Calculated properties

formula  space group  case  theory  average nearest-neighbor distance [Å]  extent of the slab's atomic coordinates along the surface normal [Å]  minimum distance between any two atoms [Å]
InGa$_{3}$Al$_{2}$P$_{6}$ (100) surface  C2  thickness t = 11.7 Å  hybrid DFT (HSE06)  2.361  10.46  2.327